- RbAgSe [Pnma, No. 62]: r2SCAN+rVV10 min. optical phonon freq. (Γ point) 15 cm^-1, max. Gamma-point phonon frequency (incl. LO/TO splitting) 262 cm^-1
- LiCa<sub>3</sub>NbN<sub>4</sub> [I4<sub>1</sub>/a, No. 88]: r2SCAN E<sub>form</sub> -1.18 eV per atom
- HfTaTc [P4/nmm, No. 129]: r2SCAN V/N 17.8 Å^3/atom
- SrTlSn [P6<sub>3</sub>mc, No. 186]: r2SCAN room-temperature resistivity 66.0 μΩ cm
- CsLiTlVO<sub>4</sub> [Cmc2<sub>1</sub>, No. 36]: HSE06 calculated smallest direct gap 5.19 eV, bandgap calculated with spin–orbit coupling (SOC) 4.85 eV
- LuYS<sub>3</sub> [Imm2, No. 44]: HSE06 calculated smallest direct gap 2.97 eV
- Cs<sub>2</sub>CdGe<sub>4</sub> [Imm2, No. 44]: r2SCAN+rVV10 ε(0) 10.1
- Li<sub>2</sub>AuBi [Cmcm, No. 63]: r2SCAN crystal density 8.23 g/cc, E<sub>hull</sub> (compound itself excluded from the hull) 33 meV/atom, cohesive energy 2.68 eV per atom, density of states at the Fermi level 0.04 per eV per atom
- CaCu<sub>2</sub> [P6/mmm, No. 191]: r2SCAN crystal density 4.79 g/cc, E<sub>hull</sub> (compound itself excluded from the hull) 41 meV/atom, cohesive energy 3.36 eV per atom, density of states at the Fermi level 0.39 per eV per atom
- LaY<sub>2</sub>Co<sub>2</sub> [R-3m, No. 166]: PBEsol (remark: the magnetic order is undecided) total magnetic moment per atom 0.12 Bohr magnetons per atom
- CdICl [P3m1, No. 156]: r2SCAN+rVV10 total magnetic moment per atom 0.00 Bohr magnetons per atom
- CdPtF<sub>6</sub> [R-3, No. 148]: r2SCAN highest zone-centre vibrational wavenumber excluding the longitudinal-optical (LO) shift 613 cm^-1, frequency ω of the phonon with the highest Raman intensity 613 cm^-1, Raman efficiency of the most intense line above 50 cm⁻¹ 238.5 10⁻⁹ per cm and steradian, combined scattering efficiency of all Raman peaks above 50 cm⁻¹ (longitudinal optical phonons omitted) 618.8 10⁻⁹ per cm and steradian, contribution of the strongest Raman mode to the total peak area above 50 cm⁻¹ (without longitudinal optical modes) 39 %
- K<sub>9</sub>Ca<sub>3</sub>Rh<sub>4</sub>Si<sub>4</sub> [P4/nmm, No. 129]: r2SCAN V/N 46.5 Å^3/atom
- RuBe<sub>3</sub> [Pm-3m, No. 221]: PBE V/N 9.5 Å^3/atom
- Na<sub>3</sub>LuF<sub>6</sub> [Cm, No. 8]: r2SCAN+rVV10 total magnetic moment per atom 0.00 Bohr magnetons per atom
- double perovskite Ba<sub>2</sub>MgMoO<sub>6</sub>: r2SCAN+rVV10 with independent particles and HSE06's gap ε<sub>∞</sub> (IPA) 4.86, Abbe no. 17.2, polarization anisotropy of the absorption onset 0.00 eV, maximum theoretical power conversion efficiency (PCE) of a solar absorber layer 500 nm thick 0.5 %, absorption coefficient at 589 nm 0.00 per μm
- ThPdAg [I4/mmm, No. 139]: PBE crystal density 11.10 g/cc, E<sub>hull</sub> (compound itself excluded from the hull) 64 meV/atom, cohesive energy 4.65 eV per atom, density of states at the Fermi level 0.84 per eV per atom
- PtRhSeBr<sub>5</sub> [P-1, No. 2]: r2SCAN+rVV10 V/N 25.9 Å^3/atom
- rock-salt zirconium monoboride [Fm-3m, No. 225]: PBEsol, fully quasi-harmonic direction-averaged CLTE (PBEsol, full QHA, T = 300 K) 5.9 ppm/°C
- BeCrO4 [P3121]: r2SCAN V/N 12.7 Å^3/atom
- Ca<sub>2</sub>Cu<sub>2</sub>Br [P6<sub>3</sub>/mmc, No. 194]: r2SCAN+rVV10 total magnetic moment per atom 0.00 Bohr magnetons per atom
- cesium octahydrotriborate [Cmc2<sub>1</sub>, No. 36]: HSE06 calculated E<sub>gap</sub> 7.27 eV
- Li<sub>2</sub>GeTe<sub>2</sub> [P-3m1, No. 164]: HSE06 calculated E<sub>gap</sub> 2.01 eV
- VMo<sub>2</sub>P [I-42m, No. 121]: r2SCAN root mean square Fermi velocity 1.82 10⁵ m/s